DFT results

HSE06-D3(BJ)//r²SCAN+rVV10 with a ωB97M-V cluster correction run on α-cristobalite SiO2(101) surface with 4.9 single silanols/nm², etch step (*NH)SiF(CH3)2 + HCl(g) → *NH2 + SiClF(CH3)2(g) (HCl breaking the last Si-N back bond), 1.63 nm² cell (remark: not checked against measurements; a proton is already shared or passed in the adsorbed state) finished: reactant adsorption energy (negative if bound) = -0.54 eV